Simulation summary

crystal  space group  system  method  remark  result
HfGeTe  P4/nmm, no. 129  at the r2SCAN equilibrium geometry  LAK + Boltzmann transport with a constant mean free path  the same calculation in r2SCAN missed its lab check; so anisotropic that a polycrystal's value can lie far from the mean  ordinary weak-field Hall coefficient at 295 K (negative if electron-like) (field along a) -12.9 ×10⁻¹⁰ m³/C; ordinary weak-field Hall coefficient at 295 K (negative if electron-like) (field along c) 0.794 ×10⁻¹⁰ m³/C; ordinary weak-field Hall coefficient at 295 K (negative if electron-like) (averaged over directions) -8.31 ×10⁻¹⁰ m³/C
pristine (100) surface of TiN  -  (cyclopentadienyl)trimethoxohafnium adsorbed, simulation cell cross-section 1.16 nm²  transition-state theory on optB88-vdW//r2SCAN+rVV10  not checked against measurements; crowded by its periodic images  Arrhenius activation energy of molecular desorption (250 °C) 3.08 eV; log10 of the rate constant of molecular desorption in s⁻¹ (150 °C) -13.8; log10 of the rate constant of molecular desorption in s⁻¹ (250 °C) -6.8; log10 of the rate constant of molecular desorption in s⁻¹ (350 °C) -2.0; log10 of the rate constant of molecular desorption in s⁻¹ (450 °C) 1.4
gas-phase DEA pathway from ScCl2(SH) to the fragment anion SH⁻ and its neutral counterpart ScCl2  -  -  PBE0-D3(BJ)//ωB97X-D3(BJ)  not checked against measurements  thermochemical threshold energy at 0 K 1.81 eV
gaseous RhHBr2  -  -  r2SCAN-D4//PBE0-D3(BJ)  a ground state's spin is unsure  energy of the triplet relative to the singlet -19.8 kJ/mol
zinc-blende Si0.5Ge0.5  -  V_Si–H_i center, an ordered alloy, charge 0, Cs symmetry, local vibrational mode: the 3rd highest of 3, a bend or wag of H across its bond to Ge  HSE06 at r2SCAN's lattice  -  harmonic wavenumber (64-site cell, one k-point) 550 cm-1
gas-phase dissociation VO(OMe)⁺ → V(OMe)⁺ + O  -  -  ωB97M-V//ωB97X-D3(BJ)  not checked against measurements; unsure, as CCSD(T) disagrees  dissociation energy at 0 K 4.96 eV
the gas-phase reaction ScCp2(NMe2) → ScCp2 + NMe2  -  -  a collision-limit estimate on PBE0-D3(BJ)  not checked against measurements  log10 of an upper bound on the high-pressure rate constant in s⁻¹ (200 °C) -12.1; log10 of an upper bound on the high-pressure rate constant in s⁻¹ (300 °C) -6.4; log10 of an upper bound on the high-pressure rate constant in s⁻¹ (400 °C) -2.5
intermetallic CaSn3  Pm-3m, no. 221  at the r2SCAN equilibrium geometry  r2SCAN + spin-orbit coupling + Boltzmann transport with a constant mean free path  the same calculation in r2SCAN missed its lab check; the lattice has imaginary phonons at 295 K in one or more functionals  apparent carrier density from the size of the mean Hall coefficient at 295 K 1.72 ×10²² cm⁻³; Hall mobility at 295 K per nm of mean free path 1.72 cm²/(V s)
MeCpH adsorbed on Ru(0001)  -  MeCpH: 1-methylcyclopentadiene  optB88-vdW//rev-vdW-DF2  the same calculation in rev-vdW-DF2 missed its lab check on binding energies  harmonic free energy of adsorption at 10 Pa (200 °C) -0.87 eV; harmonic free energy of adsorption at 10 Pa (300 °C) -0.58 eV; harmonic free energy of adsorption at 10 Pa (400 °C) -0.30 eV
the aqueous cleavage of the Si-O bond of SiF3-OAs(OH)2 (a cluster model of arsenic-doped oxide) by H3PO4  -  3 further explicit waters, etchant at 1 mol/L, associative path  ωB97M-V/SMD//B3LYP-D4  this method missed its lab check  electronic energy of the reactant complex relative to the separated reactants -51.2 kJ/mol; electronic energy of the first transition state relative to the separated reactants (Si-O forms) -42.7 kJ/mol; electronic energy of the first intermediate relative to the separated reactants (adduct) -61.6 kJ/mol; electronic energy of the second transition state relative to the separated reactants (Si-O forms) -40.6 kJ/mol; electronic energy of the second intermediate relative to the separated reactants (adduct) -61.7 kJ/mol; electronic energy of the third intermediate relative to the separated reactants (adduct) -65.9 kJ/mol
amorphous Si3N4 with NH2 and NH site densities of 4.3 and 4.3 nm⁻², respectively, vs. amorphous SiO2 with an OH site density of 4.1 nm⁻²  -  initial uptake of (cyclopentadienyl)trimethoxohafnium with no inhibitor, under 10 Pa of precursor  transition-state theory on optB88-vdW//r2SCAN+rVV10 (no better than guessing on published processes)  r2SCAN+rVV10 missed its lab check on sticking probabilities; first steps on ideal surfaces, not a film's selectivity; one patch of a glass that a learned potential made; the slab has a lower form; this approach missed its lab check on selectivity  log10 of the uptake rate on Si3N4 over that on SiO2 (150 °C) -3.2; log10 of the uptake rate on Si3N4 over that on SiO2 (250 °C) -3.8; log10 of the uptake rate on Si3N4 over that on SiO2 (350 °C) -4.4
amorphous Ta2O5 with 4.7 OH per nm²  -  reaction [C2H5O]* + Ru(tmm)(CO)3 → [C2H5O]Ru(tmm)(CO)2* + CO (Ru(tmm)(CO)3 = tricarbonyl(trimethylenemethane)ruthenium) at a full inhibitor layer of ethanol (bound by EtOH + OH* → C2H5O* + H2O; 4.7 per nm²), less one molecule per cell,, 1.27 nm² cell  r2SCAN+rVV10  an unconfirmed saddle; one patch of a glass that a learned potential made; the slab has a lower form  reacting Ru-O distance at the transition state 2.89 Å; reacting Ru-C distance at the transition state 2.87 Å
acetylacetone (enol) adsorbed on hydroxylated β-Ga2O3(010), with 5.8 terminal OH and 5.8 bridging OH per nm²  -  coverage 0.73 per nm², intact  r2SCAN+rVV10  not checked against measurements; at best metastable, as a reacted form is lower in r2SCAN+rVV10  adsorption energy (negative if bound) -1.19 eV
removal of one bromine atom from an isolated IrOBr4 molecule to leave IrOBr3  -  -  r2SCAN-D4//ωB97X-D3(BJ)  not checked against measurements  bond dissociation energy at 0 K 1.26 eV
elementary step SiHN(C(CH3)(NCH3))(CH3)* → SiN(C(CH3)(NCH3))(CH3)* + H* on the (111) surface of rhodium  -  -  r2SCAN+rVV10//rev-vdW-DF2  the same calculation in rev-vdW-DF2 missed its lab check; no saddle, as the path falls straight to the products; the slab's lower magnetic state isn't used  energy of the proposed path's top above the adsorbed reactant 0.01 eV
ZrO2 in the tetragonal P42/nmc structure with Gd replacing 12.5% of the cations, charge-balanced by vacancies on 3.12% of the O sites  -  epitaxially strained to the (111) plane of the polar phase at -2% biaxial strain, in its own lowest-energy orientation, single Zr28Gd4O62 SQS  r2SCAN meta-GGA  not checked against measurements; the tetragonal cell is distorted, and is tetragonal only on average  mean optical permittivity 4.94